Ga$_{2}$NiY (#166), using the YNiSi$_{2}$ cell parameters; DFT (PBEsol); resistivity ρ at 300 K: 20.4 μΩ-cm
In$_{2}$NiAg$_{3}$ (#6); HSE06 hybrid DFT (remark: doubtful: it relaxed to a cell whose proportions differ from the given one's by over 8%); theoretical band-gap energy: 0.00 eV
Rb2CsKAg4Te4 (C2/m); DD-RSH-CAM; theoretical band-gap energy: 1.67 eV
MnCuLaGe$_{2}$ (#119); DFT (PBEsol); net magnetization: 0.68 μ_B/atom